DFT results

With r2SCAN, we obtain for a neutral Sr vacancy in SrCe2O4 in Cc a change of the net moment by a vacancy of -2 μB.